Calculated properties

We ran PBEsol on SnZrO3 (Amm2) (+1% biaxial strain in the (010) plane) and found that its m_e* is 0.37 m_0.
When ordered Hf1.5Ti0.5CrSi2 (Amm2) (uniaxial [100] strain of +2%, laterally clamped) is calculated with HSE06, the computed electronic band gap is 0.00 eV.